r2SCAN predicts that rhombohedral Y2AsS (space group R-3m, No. 166) has a crystallographic density D_x of 5.16 g/cm^3, an energy relative to competing phases of 2 meV/atom, a cohesive energy of 5.59 eV per atom and a DOS(E_F) of 0.30 per eV per atom.

r2SCAN gives orthorhombic Ho8PdCu8Pb7 (space group Fmm2, No. 42) a crystallographic density D_x of 10.81 g/cm^3, an energy relative to competing phases of 103 meV/atom and a DOS(E_F) of 0.41 per eV per atom.

r²SCAN+U gives tetragonal BaCu2V2O8 (space group I-42d, No. 122) a crystallographic density D_x of 4.92 g/cm^3 and an energy relative to competing phases of 1 meV/atom.

r2SCAN gives Ca4PdCu3 (space group Pmm2) a crystallographic density D_x of 4.03 g/cm^3, an energy relative to competing phases of 8 meV/atom, a cohesive energy of 3.28 eV per atom and a DOS(E_F) of 0.40 per eV per atom.

r2SCAN gives monoclinic Zr4PdCu3 (space group Cm, No. 8) a crystallographic density D_x of 7.72 g/cm^3, an energy relative to competing phases of 30 meV/atom, a cohesive energy of 5.09 eV per atom and a DOS(E_F) of 0.71 per eV per atom.

HSE06 gives tetragonal YCuAsO (space group P4/nmm, No. 129) a crystallographic density D_x of 6.12 g/cm^3 and an energy relative to competing phases of 69 meV/atom.

r2SCAN gives ErCo2In (space group Pmma) a crystallographic density D_x of 9.37 g/cm^3, an energy relative to competing phases of -2 meV/atom and a DOS(E_F) of 0.52 per eV per atom.

r2SCAN gives rhombohedral KCu4As2 (space group R-3m, No. 166) a crystallographic density D_x of 5.90 g/cm^3, an energy relative to competing phases of -15 meV/atom, a cohesive energy of 3.39 eV per atom and a DOS(E_F) of 0.28 per eV per atom.

r²SCAN+rVV10 predicts that NaGaGe2O6 (space group C2/c) has a crystallographic density D_x of 4.94 g/cm^3, an energy relative to competing phases of -13 meV/atom and a cohesive energy of 4.94 eV per atom.

r²SCAN0 gives Ba24Sr11AlO36 (space group Pm) a crystallographic density D_x of 5.70 g/cm^3 and an energy relative to competing phases of 58 meV/atom.

r2SCAN predicts that tetragonal BaCdAsF (space group P4/nmm, No. 129) has a crystallographic density D_x of 6.08 g/cm^3, an energy relative to competing phases of -21 meV/atom and a cohesive energy of 3.80 eV per atom.

r2SCAN gives hexagonal Pt3In2 (space group P6_3/mmc, No. 194) a crystallographic density D_x of 14.35 g/cm^3, an energy relative to competing phases of -34 meV/atom, a cohesive energy of 4.95 eV per atom and a DOS(E_F) of 0.14 per eV per atom.

r2SCAN gives Ag2GaAlO4 (space group P2/m) a crystallographic density D_x of 6.80 g/cm^3, an energy relative to competing phases of 7 meV/atom and a cohesive energy of 4.74 eV per atom.

r²SCAN+rVV10 predicts that orthorhombic BiIn2Se4I (space group Pnma, No. 62) has a crystallographic density D_x of 6.19 g/cm^3, an energy relative to competing phases of -1 meV/atom and a cohesive energy of 3.12 eV per atom.

r²SCAN+rVV10 predicts that tetragonal Cd3SiO5 (space group P4/nmm, No. 129) has a crystallographic density D_x of 6.42 g/cm^3, an energy relative to competing phases of 4 meV/atom and a cohesive energy of 4.50 eV per atom.

r²SCAN+rVV10 gives tetragonal MgGa2Se4 (space group I-4, No. 82) a crystallographic density D_x of 4.53 g/cm^3, an energy relative to competing phases of -8 meV/atom and a cohesive energy of 3.59 eV per atom.

r2SCAN predicts that tetragonal Ti5Se4 (space group I4/m, No. 87) has a crystallographic density D_x of 5.55 g/cm^3, an energy relative to competing phases of -16 meV/atom, a cohesive energy of 4.90 eV per atom and a DOS(E_F) of 0.48 per eV per atom.

r2SCAN predicts that Ge2Te3 (space group P-3) has a crystallographic density D_x of 4.36 g/cm^3, an energy relative to competing phases of -6 meV/atom and a cohesive energy of 2.98 eV per atom.

r2SCAN predicts that monoclinic BaSc2F8 (space group C2/m, No. 12) has a crystallographic density D_x of 4.66 g/cm^3, an energy relative to competing phases of 16 meV/atom and a cohesive energy of 5.81 eV per atom.

r2SCAN predicts that orthorhombic Sr2CdAs2 (space group Cmc2_1, No. 36) has a crystallographic density D_x of 5.02 g/cm^3, an energy relative to competing phases of -77 meV/atom and a cohesive energy of 3.23 eV per atom.

r2SCAN predicts that Be35WSe36 (space group P3m1) has a crystallographic density D_x of 4.41 g/cm^3 and a cohesive energy of 4.07 eV per atom.

r2SCAN gives cubic CuPd5Se8 (space group F-43m, No. 216) a crystallographic density D_x of 7.03 g/cm^3, an energy relative to competing phases of 21 meV/atom, a cohesive energy of 3.50 eV per atom and a DOS(E_F) of 0.50 per eV per atom.

r2SCAN gives orthorhombic LaHf3N5 (space group Cmcm, No. 63) a crystallographic density D_x of 10.43 g/cm^3, an energy relative to competing phases of -46 meV/atom and a cohesive energy of 7.11 eV per atom.

r2SCAN predicts that rhombohedral Rh2AuSn4 (space group R-3m, No. 166) has a crystallographic density D_x of 9.93 g/cm^3, an energy relative to competing phases of 8 meV/atom, a cohesive energy of 4.27 eV per atom and a DOS(E_F) of 0.38 per eV per atom.

r2SCAN gives cubic V6MnGe (space group Pm-3, No. 200) a crystallographic density D_x of 6.87 g/cm^3, an energy relative to competing phases of 28 meV/atom, a cohesive energy of 4.62 eV per atom and a DOS(E_F) of 0.76 per eV per atom.

r²SCAN0 predicts that cubic SrCa26O27 (space group Fm-3m, No. 225) has a crystallographic density D_x of 3.49 g/cm^3 and an energy relative to competing phases of 5 meV/atom.

r2SCAN predicts that CaCu5-type YCu5 (space group P6/mmm) has a crystallographic density D_x of 7.74 g/cm^3, an energy relative to competing phases of -34 meV/atom, a cohesive energy of 4.13 eV per atom and a DOS(E_F) of 0.47 per eV per atom.

r2SCAN predicts that tetragonal InSn2I5 (space group I4/mcm, No. 140) has a crystallographic density D_x of 5.27 g/cm^3, an energy relative to competing phases of 31 meV/atom and a cohesive energy of 2.41 eV per atom.

r2SCAN gives orthorhombic Ti5B6 (space group Cmmm, No. 65) a crystallographic density D_x of 4.59 g/cm^3, an energy relative to competing phases of 3 meV/atom, a cohesive energy of 6.46 eV per atom and a DOS(E_F) of 0.36 per eV per atom.

r2SCAN gives rhombohedral CsSbF6 (space group R-3, No. 148) a crystallographic density D_x of 4.23 g/cm^3, an energy relative to competing phases of -99 meV/atom and a cohesive energy of 3.86 eV per atom.

r²SCAN+U predicts that monoclinic MoO(PO4) (space group Cc, No. 9) has a crystallographic density D_x of 3.96 g/cm^3 and an energy relative to competing phases of 6 meV/atom. In the lab, MoO(PO4) (P4/n) shows a density of 4.06 g/cm³ (single crystal, directly measured density).

r2SCAN predicts that triclinic Ti53AgC27N27 (space group P1, No. 1) has a crystallographic density D_x of 5.22 g/cm^3, an energy relative to competing phases of 55 meV/atom, a cohesive energy of 6.86 eV per atom and a DOS(E_F) of 0.30 per eV per atom.